Formula & Space group & Case & Method & Remark & Ionization potential (IP) [eV] \\
\hline
PbBrI & R3m, no. 160 & two-dimensional structure, 2 layers thick & HSE06@PBE & doubtful & 6.87 \\
disilicon dinitride oxide & - & (110)-cut slab, thickness of about 9 Å, with substitution of the outermost N by As & PW91 & - & 5.45 \\
AlGa5Te3Se3 & - & sheet & DFT (LDA) & doubtful & 5.16 \\
BPC2 & P2221 & (110) surface, 14.3 Å film & HSE06@PBE & - & 5.29 \\
diantimony tritelluride & - & two-dimensional structure & PBEsol+D3(BJ) & - & 4.84 \\
WMoTe$_{4}$ & C2/m, no. 12 & two-dimensional structure, 1 layer thick & HSE06@PBE & - & 4.88 \\
PbSn$_{3}$O$_{8}$(010) surface & Cmmm, no. 65 & 10.3 Å thin film & DFT-PBEsol & - & 7.24 \\
GaAl$_{2}$PAs$_{2}$(11$\bar{2}$0) surface & P3m1, no. 156 & 5.9 Å thin film & DFT (LDA) & - & 5.46 \\